According to r2SCAN, Ag3ScSb3Se8 (R-3m, #166) has a worst-axis ρ0λ of 42.6 ×10⁻¹⁶ Ω m².

At the r2SCAN level, BaY2Mg9 intermetallic (R-3m, #166) shows a worst-axis ρ0λ of 19.8 ×10⁻¹⁶ Ω m² and a charge-current spin polarization Pj of -16 %.